Computed values

YSc₂Ni₃ in #123, (110) facet, film thickness 6.8 Å by r²SCAN → surface energy σ 1.33 J m⁻²
sigma-Ni2P2O7 in P21/c, (010) surface, 4.9 Å film by r2SCAN+rVV10 (remark: not the ground state) → surface energy σ 0.95 J m⁻²
HgSn3SbAs in P21/m, (010) surface, 4.1 Å film by HSE (remark: doubtful: it includes the strain energy of another functional's geometry) → surface energy σ 0.24 J m⁻²
Ag₇Al₃ in #2, (001) facet, film thickness 14.0 Å by HSE (remark: doubtful: it includes the strain energy of another functional's geometry) → surface energy σ 1.15 J m⁻²
KTiS2 in R3m, (11-20) surface, 3.5 Å film by TM (remark: doubtful: it includes the strain energy of another functional's geometry) → surface energy σ 0.40 J m⁻²
WAl in #129, (100) facet, film thickness 13.0 Å by GGA-PBEsol → surface energy σ 2.92 J m⁻²
RbLi₂YCl₆ in #148, (112̄0) facet, film thickness 9.7 Å by rev-vdW-DF2 (remark: doubtful: it includes the strain energy of another functional's geometry) → surface energy σ 0.32 J m⁻²
Zr4TiIn5 in P4/mmm, (110) surface, 6.5 Å film by HSE (remark: doubtful: it includes the strain energy of another functional's geometry) → surface energy σ 1.42 J m⁻²
MgCd2SSe2 in Immm, (100) surface, 7.8 Å film by HSE → surface energy σ 0.53 J m⁻²
AgZnAsO₄ in #82, (100) facet, film thickness 7.5 Å by HSE → surface energy σ 0.64 J m⁻²
YScCS in #160, (112̄0) facet, film thickness 3.6 Å by GGA-PBEsol → surface energy σ 1.35 J m⁻²
SnTe₂ in #164, (0001) facet, film thickness 11.4 Å by MS-PBEl (remark: doubtful: it includes the strain energy of another functional's geometry) → surface energy σ 0.05 J m⁻²
SrZrPI in #160, (112̄0) facet, film thickness 4.0 Å by r²SCAN → surface energy σ 0.69 J m⁻²
Sc₂SbTe in #123, (110) facet, film thickness 11.6 Å by r2SCAN+SOC (remark: doubtful: it includes the strain energy of another functional's geometry) → surface energy σ 0.45 J m⁻²
Rb2PdH2 in I4/mmm, (001) surface, 19.0 Å film by GGA-PBEsol → surface energy σ 0.09 J m⁻²
WMoGe₂Si₂ in #123, (110) facet, film thickness 4.6 Å by r2SCAN+SOC (remark: doubtful: it includes the strain energy of another functional's geometry) → surface energy σ 2.01 J m⁻²
MgCo₃Al₂ in #123, (110) facet, film thickness 4.0 Å by HSE (remark: doubtful: it includes the strain energy of another functional's geometry) → surface energy σ 1.04 J m⁻²
Pd2B in Pnnm, (110) surface, 3.5 Å film by HSE (remark: doubtful: it includes the strain energy of another functional's geometry) → surface energy σ 1.35 J m⁻²
Sc₆As₅Se in #12, (010) facet, film thickness 11.5 Å by DFT-LDA (remark: doubtful: it includes the strain energy of another functional's geometry) → surface energy σ 1.76 J m⁻²
Ta₈Pt in #139, (100) facet, film thickness 4.8 Å by EAM (force field) → surface energy σ 2.44 J m⁻²
Ag3ZnIn8 in Pm-3m, (111) surface, 7.5 Å film by PET-OMat-S (machine-learned potential) → surface energy σ 0.43 J m⁻²
Ba₄GeBr₄ in #12, (001) facet, film thickness 10.0 Å by r²SCAN → surface energy σ 0.12 J m⁻²
Hf₂ZnIn in #123, (110) facet, film thickness 4.3 Å by HSE (remark: doubtful: it includes the strain energy of another functional's geometry) → surface energy σ 1.57 J m⁻²
Y₂ZrZn₃ in #164, (101̄0) facet, film thickness 16.8 Å by PET-OMAD-S (machine-learned potential) → surface energy σ 1.24 J m⁻²